Calculations on the reaction SiN(C(CH3)(NCH3))(CH3)* → Me-amd* + Si* on Co/Si-terminated CoSi(100) (Me-amd: N,N'-dimethylacetamidinate) with harmonic transition-state theory on RPBE//rev-vdW-DF2 (remark: no saddle, as the path falls straight to the products) yield a log10 of the forward rate constant in s⁻¹ at 200 °C of 13.0, a log10 of the forward rate constant in s⁻¹ at 300 °C of 13.1, a log10 of the forward rate constant in s⁻¹ at 400 °C of 13.1 and a common logarithm of the rate constant of the back reaction in s⁻¹ per site, at 300 °C and unit coverages of 5.1.
With harmonic transition-state theory on r2SCAN+rVV10//rev-vdW-DF2, we obtain for the reaction SiI2CH2CHCH2* → CH2CHCH2* + SiI2* on Si-terminated MnP-type RhSi(011) (axes b < a < c) (remark: the same calculation in rev-vdW-DF2 missed its lab check on barriers; the barrier may be far too high, as the path may not begin at the reactant's lowest pose) a log10 of the forward rate constant in s⁻¹ at 200 °C of 5.8, a log10 of the forward rate constant in s⁻¹ at 300 °C of 7.3, a log10 of the forward rate constant in s⁻¹ at 400 °C of 8.3 and a common logarithm of the rate constant of the back reaction in s⁻¹ per site, at 300 °C and unit coverages of 5.3.
With harmonic transition-state theory on r2SCAN+rVV10//rev-vdW-DF2, we obtain for cleavage of hydrogen from surface-bound CH3OH, with CH2OH and H both staying adsorbed, on tetragonal MoSi2(112) terminated by silicon (remark: the same calculation in rev-vdW-DF2 missed its lab check on barriers) a log10 of the forward rate constant in s⁻¹ at 200 °C of -4.7, a log10 of the forward rate constant in s⁻¹ at 300 °C of -1.6, a log10 of the forward rate constant in s⁻¹ at 400 °C of 0.5, a common logarithm of the rate constant of the back reaction in s⁻¹ per site, at 300 °C and unit coverages of -5.9 and a log10 of the fraction of gas-phase collisions with the surface that lead to reaction at 300 °C of -11.1.
Calculations on the decomposition of surface-bound MoO2Cl2 to surface-bound MoOCl2 and O on Mo(110) with 5.3 coadsorbed H atoms per nm² (lateral cell area: 1.12 nm²) with harmonic transition-state theory on r2SCAN+rVV10//rev-vdW-DF2 (remark: the same calculation in rev-vdW-DF2 missed its lab check on clean surfaces' barriers; it may split as it lands; may be too fast, as any rise to the separated fragments isn't counted) yield a log10 of the forward rate constant in s⁻¹ at 200 °C of 9.9, a log10 of the forward rate constant in s⁻¹ at 300 °C of 10.5 and a log10 of the forward rate constant in s⁻¹ at 400 °C of 10.9.
With harmonic transition-state theory on rev-vdW-DF2, we obtain for TaBr* dissociation to Ta* and Br* on the Al-terminated Al3Ta(110) surface (remark: this method missed its lab check on barriers) a log10 of the forward rate constant in s⁻¹ at 200 °C of 3.1, a log10 of the forward rate constant in s⁻¹ at 300 °C of 4.7, a log10 of the forward rate constant in s⁻¹ at 400 °C of 5.9 and a common logarithm of the rate constant of the back reaction in s⁻¹ per site, at 300 °C and unit coverages of 10.7.
With harmonic transition-state theory on rev-vdW-DF2, we obtain for CH3CH2NHCH3(ads) → CH3CHNHCH3(ads) + H(ads) on the Ir(111) surface (remark: this method missed its lab check on barriers) a log10 of the forward rate constant in s⁻¹ at 200 °C of 6.6, a log10 of the forward rate constant in s⁻¹ at 300 °C of 7.7, a log10 of the forward rate constant in s⁻¹ at 400 °C of 8.5, a common logarithm of the rate constant of the back reaction in s⁻¹ per site, at 300 °C and unit coverages of 4.1 and a log10 of the fraction of gas-phase collisions with the surface that lead to reaction at 300 °C of 0.0.
With harmonic transition-state theory on r2SCAN+rVV10//rev-vdW-DF2, we obtain for TaI* dissociation to Ta* and I* on the Si-terminated TaSi2(10-12) surface (remark: the same calculation in rev-vdW-DF2 missed its lab check on barriers; the surface itself rearranges) a log10 of the forward rate constant in s⁻¹ at 200 °C of -4.5, a log10 of the forward rate constant in s⁻¹ at 300 °C of -1.6, a log10 of the forward rate constant in s⁻¹ at 400 °C of 0.5 and a common logarithm of the rate constant of the back reaction in s⁻¹ per site, at 300 °C and unit coverages of 8.3.
With harmonic transition-state theory on optB88-vdW//rev-vdW-DF2, we obtain for the reaction Al(CH3CH(CH2)CH3)2Br* → Al(CH3CH(CH2)CH3)Br* + CH3CH(CH2)CH3* on Al/Sc-terminated Al3Sc(111) (remark: the same calculation in rev-vdW-DF2 missed its lab check on barriers) a log10 of the forward rate constant in s⁻¹ at 200 °C of 5.5, a log10 of the forward rate constant in s⁻¹ at 300 °C of 6.7, a log10 of the forward rate constant in s⁻¹ at 400 °C of 7.6, a common logarithm of the rate constant of the back reaction in s⁻¹ per site, at 300 °C and unit coverages of 6.6 and a log10 of the fraction of gas-phase collisions with the surface that lead to reaction at 300 °C of 0.0.
With harmonic transition-state theory on rev-vdW-DF2, we obtain for the reaction TiI4* + SiI3* → TiI3* + SiI4* on Si-terminated C49-TiSi2(021) (axes a < c < b) (remark: this method missed its lab check on barriers; the surface itself rearranges; an adsorbate has partly split; close to its periodic image, so may depend on the cell's size; further bonds break past the saddle) a log₁₀(k_1/s⁻¹), forward step, per site with θ = 1 for each adsorbed reactant, T = 200 °C of 1.7, a log₁₀(k_1/s⁻¹), forward step, per site with θ = 1 for each adsorbed reactant, T = 300 °C of 3.8 and a log₁₀(k_1/s⁻¹), forward step, per site with θ = 1 for each adsorbed reactant, T = 400 °C of 5.3.
Calculations on the reaction Ta(N(CH3)2)(NH3)* → Ta(NH3)* + N(CH3)2* on N-terminated ε-TaN(10-11) with harmonic transition-state theory on RPBE//rev-vdW-DF2 yield a log10 of the forward rate constant in s⁻¹ at 200 °C of 3.0, a log10 of the forward rate constant in s⁻¹ at 300 °C of 4.7, a log10 of the forward rate constant in s⁻¹ at 400 °C of 5.9 and a common logarithm of the rate constant of the back reaction in s⁻¹ per site, at 300 °C and unit coverages of 6.1.
With harmonic transition-state theory on r2SCAN+rVV10//rev-vdW-DF2, we obtain for the reaction Al(hfac)I* → Al(hfac)* + I* on Al-terminated θ-CuAl2(001) (hfac: hexafluoroacetylacetonate) (remark: the same calculation in rev-vdW-DF2 missed its lab check on barriers) a log10 of the forward rate constant in s⁻¹ at 200 °C of 4.2, a log10 of the forward rate constant in s⁻¹ at 300 °C of 5.8, a log10 of the forward rate constant in s⁻¹ at 400 °C of 6.9 and a common logarithm of the rate constant of the back reaction in s⁻¹ per site, at 300 °C and unit coverages of 9.2.
Calculations on the reaction cyclo[CH2CH2CH2CH2CH]* → cyclo[CH2CH2CH2CHCH]* + H* on N/Ti-terminated TiN(100) with harmonic transition-state theory on RPBE//rev-vdW-DF2 yield a log10 of the forward rate constant in s⁻¹ at 200 °C of 3.2, a log10 of the forward rate constant in s⁻¹ at 300 °C of 5.0, a log10 of the forward rate constant in s⁻¹ at 400 °C of 6.3 and a common logarithm of the rate constant of the back reaction in s⁻¹ per site, at 300 °C and unit coverages of 8.3.
With harmonic transition-state theory on rev-vdW-DF2, we obtain for the reaction dmap* + O* → CH3N(CH2)CH2CH(CH3)O* + OH* on Ni(111) (dmap: 1-dimethylamino-2-propoxide) (remark: this method missed its lab check on barriers) a log₁₀(k_1/s⁻¹), forward step, per site with θ = 1 for each adsorbed reactant, T = 200 °C of -0.9, a log₁₀(k_1/s⁻¹), forward step, per site with θ = 1 for each adsorbed reactant, T = 300 °C of 1.6, a log₁₀(k_1/s⁻¹), forward step, per site with θ = 1 for each adsorbed reactant, T = 400 °C of 3.3 and a common logarithm of the rate constant of the back reaction in s⁻¹ per site, at 300 °C and unit coverages of 3.2.
Calculations on CH2CC(ads) → CHCC(ads) + H(ads) on the Co(0001) surface with harmonic transition-state theory on RPBE//rev-vdW-DF2 yield a log10 of the forward rate constant in s⁻¹ at 200 °C of 3.6, a log10 of the forward rate constant in s⁻¹ at 300 °C of 5.2, a log10 of the forward rate constant in s⁻¹ at 400 °C of 6.4 and a common logarithm of the rate constant of the back reaction in s⁻¹ per site, at 300 °C and unit coverages of 7.2.
Calculations on CH3CCH(ads) → CH3C(ads) + CH(ads) on mixed-terminated (Al/Rh) RhAl(110) with harmonic transition-state theory on optB88-vdW//rev-vdW-DF2 (remark: the same calculation in rev-vdW-DF2 missed its lab check on barriers) yield a log10 of the forward rate constant in s⁻¹ at 200 °C of -7.0, a log10 of the forward rate constant in s⁻¹ at 300 °C of -3.5, a log10 of the forward rate constant in s⁻¹ at 400 °C of -1.1, a common logarithm of the rate constant of the back reaction in s⁻¹ per site, at 300 °C and unit coverages of 7.2 and a log10 of the fraction of gas-phase collisions with the surface that lead to reaction at 300 °C of -2.1.
Calculations on the surface reaction CH3CN_ads → CH3C_ads + N_ads on NiAl(110), Al/Ni termination with harmonic transition-state theory on r2SCAN+rVV10//rev-vdW-DF2 (remark: the same calculation in rev-vdW-DF2 missed its lab check on barriers) yield a log10 of the forward rate constant in s⁻¹ at 200 °C of -4.8, a log10 of the forward rate constant in s⁻¹ at 300 °C of -1.8, a log10 of the forward rate constant in s⁻¹ at 400 °C of 0.4, a common logarithm of the rate constant of the back reaction in s⁻¹ per site, at 300 °C and unit coverages of -0.2 and a log10 of the fraction of gas-phase collisions with the surface that lead to reaction at 300 °C of -6.8.
Calculations on the reaction RuO(dmpd)* → Ru(dmpd)* + O* on Ru(10-15) (dmpd: 2,4-dimethylpentadienyl) with harmonic transition-state theory on RPBE//rev-vdW-DF2 (remark: the barrier may be too low, as DFT didn't follow the whole path) yield a log10 of the forward rate constant in s⁻¹ at 200 °C of 8.2, a log10 of the forward rate constant in s⁻¹ at 300 °C of 9.0, a log10 of the forward rate constant in s⁻¹ at 400 °C of 9.5 and a common logarithm of the rate constant of the back reaction in s⁻¹ per site, at 300 °C and unit coverages of 3.1.
With harmonic transition-state theory on r2SCAN+rVV10//rev-vdW-DF2, we obtain for cyclo[CH(SiH3)CHCHCHCH]* -> cyclo[CH(SiH2)CHCHCHCH]* + H* on Si-terminated NiSi2(111) (remark: the same calculation in rev-vdW-DF2 missed its lab check on barriers) a log10 of the forward rate constant in s⁻¹ at 200 °C of -3.0, a log10 of the forward rate constant in s⁻¹ at 300 °C of -0.4, a log10 of the forward rate constant in s⁻¹ at 400 °C of 1.5, a common logarithm of the rate constant of the back reaction in s⁻¹ per site, at 300 °C and unit coverages of -5.7 and a log10 of the fraction of gas-phase collisions with the surface that lead to reaction at 300 °C of -6.2.
Calculations on the reaction RhCp(CO)2* → RhCp(CO)* + CO* on Rh(111) precovered with 12.7 H per nm² (lateral cell area: 1.57 nm²) with harmonic transition-state theory on rev-vdW-DF2 (remark: this method missed its lab check on clean surfaces' barriers; may be too fast, as any rise to the separated fragments isn't counted) yield a log10 of the forward rate constant in s⁻¹ at 200 °C of 12.0, a log10 of the forward rate constant in s⁻¹ at 300 °C of 12.2, a log10 of the forward rate constant in s⁻¹ at 400 °C of 12.3 and a decadic logarithm of the reactive sticking coefficient at 300 °C in the absence of blocking by the layer of 0.0.
With harmonic transition-state theory on optB88-vdW//rev-vdW-DF2, we obtain for CHCHCHO(ads) → CHCHCO(ads) + H(ads) on the Cu(111) surface (remark: the same calculation in rev-vdW-DF2 missed its lab check on barriers) a log10 of the forward rate constant in s⁻¹ at 200 °C of 4.3, a log10 of the forward rate constant in s⁻¹ at 300 °C of 5.9, a log10 of the forward rate constant in s⁻¹ at 400 °C of 7.0 and a common logarithm of the rate constant of the back reaction in s⁻¹ per site, at 300 °C and unit coverages of 9.4.
Calculations on the reaction Al(CH3CH(CH2)CH3)2F* → Al(CH3CH(CH2)CH3)F* + CH3CH(CH2)CH3* on Al-terminated γ-TiAl(110) with harmonic transition-state theory on rev-vdW-DF2 (remark: this method missed its lab check on barriers) yield a log10 of the forward rate constant in s⁻¹ at 200 °C of 11.3, a log10 of the forward rate constant in s⁻¹ at 300 °C of 11.6, a log10 of the forward rate constant in s⁻¹ at 400 °C of 11.8, a common logarithm of the rate constant of the back reaction in s⁻¹ per site, at 300 °C and unit coverages of 10.6 and a log10 of the fraction of gas-phase collisions with the surface that lead to reaction at 300 °C of 0.0.
Calculations on the reaction cyclo[CH(SiI)CHCHCHCH]* → (Cp)* + SiI* on Ru/Si-terminated CsCl-type RuSi(110) with harmonic transition-state theory on rev-vdW-DF2 (remark: this method missed its lab check on barriers) yield a log10 of the forward rate constant in s⁻¹ at 200 °C of 5.3, a log10 of the forward rate constant in s⁻¹ at 300 °C of 6.6, a log10 of the forward rate constant in s⁻¹ at 400 °C of 7.6 and a common logarithm of the rate constant of the back reaction in s⁻¹ per site, at 300 °C and unit coverages of 10.3.
With harmonic transition-state theory on RPBE//rev-vdW-DF2, we obtain for the reaction C2* → 2 C* on Si-terminated TiSi(210) (axes b < c < a) (remark: the surface itself rearranges; only an estimate, as no saddle converged) a log10 of the forward rate constant in s⁻¹ at 200 °C of -3.4, a log10 of the forward rate constant in s⁻¹ at 300 °C of -0.4, a log10 of the forward rate constant in s⁻¹ at 400 °C of 1.6 and a common logarithm of the rate constant of the back reaction in s⁻¹ per site, at 300 °C and unit coverages of 8.4.
With harmonic transition-state theory on r2SCAN+rVV10//rev-vdW-DF2, we obtain for the reaction Ni(CH3N(CH3)CHCH(CH3)O)(dmap)* → Ni(dmap)* + CH3N(CH3)CHCH(CH3)O* on Ni/Si-terminated NiSi(111) (dmap: 1-dimethylamino-2-propoxide) (remark: the same calculation in rev-vdW-DF2 missed its lab check on barriers; the saddle has no imaginary mode on a rigid slab; the barrier may be too low, as DFT didn't follow the whole path) a log10 of the forward rate constant in s⁻¹ at 200 °C of 9.6, a log10 of the forward rate constant in s⁻¹ at 300 °C of 10.2, a log10 of the forward rate constant in s⁻¹ at 400 °C of 10.6 and a common logarithm of the rate constant of the back reaction in s⁻¹ per site, at 300 °C and unit coverages of -5.9.